Computed values

| Compound | Space group | Theory | Lowest optical phonon at the zone centre (negative if imaginary) [cm⁻¹] |
|---|---|---|---|
| ordered SnSe₀.₂₅S₁.₇₅ | P3m1 | MACE-MPA-0+D3(BJ) (machine-learned potential) | 70.01 |